formula	space group	theory	remark	result
KBiW2O8	I-4	r²SCAN	doubtful: two programs disagree under PBEsol	hole mass (harmonic mean over directions) 2.067 m_e
orthorhombic Ca4AsPF2	Pmm2	GGA-PBEsol	-	hole mass (harmonic mean over directions) 0.314 m_e; shear modulus (Hill average) 32.29 GPa; Young's modulus (Hill average) 81.43 GPa; highest zone-centre vibration of the computed cell 331.1 cm⁻¹; energy of mixing from Ca2PF and Ca2AsF in the Pmmn structure 1.752 meV/atom; Poisson's ratio (Hill average) 0.261
tetragonal Ag2HgO4	I41/a	GGA-PBEsol	doubtful: two programs disagree under PBEsol	hole mass (harmonic mean over directions) 2.405 m_e; elastic constant C33 152.0 GPa
monoclinic CaSnI4	C2/m	LDA	-	hole mass (harmonic mean over directions) 0.641 m_e; shear modulus (Hill average) 8.82 GPa; Young's modulus (Hill average) 22.57 GPa; Poisson's ratio (Hill average) 0.279
Mg4InGaP2N8	Pm	r²SCAN	doubtful	hole mass (harmonic mean over directions) 1.714 m_e
MgHgZn2Se4	I-42m	r²SCAN	-	hole mass (harmonic mean over directions) 0.312 m_e
monoclinic RbKAgAs	P21/m	r2SCAN+rVV10	doubtful	hole mass (harmonic mean over directions) 3.006 m_e
rhombohedral MgHgS2	R-3m	r2SCAN+D3(BJ)	-	hole mass (harmonic mean over directions) 1.093 m_e